Ni$_2$GeSi in Pmm2, (110) face, film 9.0 angstroms in thickness | PW91 | near-Fermi-level density of states (DOS, window half-width ≈ 0.2 eV) 0.291 states/eV per atom
CoIrGeSi in P2$_1$ | SevenNet-l3i5 (machine-learned potential) | modulus of rigidity (Hill average) 45.56 GPa | aggregate Young's modulus Y (VRH) 125.1 GPa | polycrystalline Poisson's ratio ν (Hill average) 0.373 | polycrystalline longitudinal elastic wave velocity v$_l$ 4.540 km s⁻¹ | aggregate shear-wave velocity V$_S$ 2.045 km s⁻¹ | Debye temperature from elastic constants 289.1 K
TiSi in Cmmm | GGA-PBEsol | near-Fermi-level density of states (DOS, window half-width ≈ 0.2 eV) 0.600 states/eV per atom
Pb$_3$SiGe$_4$ in P-43m | PET-MAD-S 1.6 (machine-learned potential) | atomic volume 29.2 Å^3/atom
CoRhV$_2$Ge$_2$ in Pmn2$_1$, (100) face, film 3.7 angstroms in thickness | vdW-DF-cx (remark: doubtful: it includes the strain energy of another functional's geometry) | surface energy 2.15 J/m2
SnPtSe4 in P-3m1, Bi substituting for Pt, 1 in 4 | rVV10 | substitution energy 0.97 eV
SiGeO$_4$ in P2$_1$, (100) face, film 4.4 angstroms in thickness | HSEsol | E$_{vac}$ − E$_{VBM}$ 9.74 eV
NiCoGeSi$_3$ in R3m, (11-20) face, film 7.7 angstroms in thickness | PET-OMat-S (machine-learned potential) | surface energy 1.28 J/m2
TaWO$_4$ in P-42$_1$m, neutral vacant Ta site, 24-atom supercell, referenced to the pure elements | revPBE (remark: doubtful: it includes the strain energy of another functional's geometry) | formation energy 2.36 eV
Pb5SSe2Te2 in R3m | PET-MAD-S 1.6 (machine-learned potential) (remark: without LO-TO splitting) | highest Γ-point phonon frequency 205 cm-1
WC-type VN in P-6m2 | LDA | mean Fermi velocity ⟨v$_F$⟩ 2.576 10⁵ m/s
Sc$_2$AgNaTe$_2$Se$_2$ in P4/mmm | GGA-PBE | lattice parameter along the a axis 5.737 angstrom | lattice parameter c 5.907 angstrom
Pb$_3$CdO$_4$ in P4mm | HSE06@PBE | calculated direct band gap 2.562 eV
La2PtAuAl6 in Cm, (010) surface, 6.5 Å film | GGA-PBEsol | surface energy 1.45 J/m2
cuprostibite (dicopper antimonide), Sb-site Pb, 1 out of 8 | r²SCAN | lattice parameter along the a axis 4.007 angstrom | lattice parameter c 6.078 angstrom | mean distance between the dopant and its 9 nearest neighbours 2.828 angstrom | relative variation of the volume per atom 0.696 %
ZrO2 in P42/nmc, (100) surface, 9.0 Å film | LDA | electron affinity χ 2.49 eV [experiment: ZrO2 (phase not stated): electron affinity = 2.5 eV]
VTaO4 in I-4m2, (100) surface, 5.8 Å film | r²SCAN+rVV10 | magnetic moment 0.29 μ_B/atom
PdAuSn8 in C222, (010) surface, 11.5 Å film | vdW-DF-cx (remark: doubtful: it includes the strain energy of another functional's geometry) | surface energy 0.64 J/m2
Mo2WSe3Te3, sheet | GGA-PBEsol (remark: doubtful) | electron affinity χ 4.10 eV
NbHf$_2$VO$_8$ in I-4 | rev-vdW-DF2 | maximum spin magnetic moment on a single atom 1.762 Bohr magnetons
Al$_2$In$_2$Ba in Imm2, Al-site Si (4-fold site), 25% Si substitution | LDA (VWN) | near-Fermi-level density of states (DOS, window half-width ≈ 0.4 eV) 0.325 states/eV per atom
InBiTe$_3$ in C2/m | PBE+D3(BJ) | formation enthalpy -0.22 eV/atom
GaAl$_3$In$_4$O$_{12}$ in R3 | r²SCAN (remark: doubtful: it includes the strain energy of another functional's geometry) | formation enthalpy -2.37 eV/atom
monoclinic molybdenum(IV) telluride, two-dimensional crystal, 2 layers thick | PBE+D3(BJ) | mean nearest-neighbor separation 2.732 angstrom | distance between the outermost atomic planes 10.88 angstrom | mean layer spacing 6.750 angstrom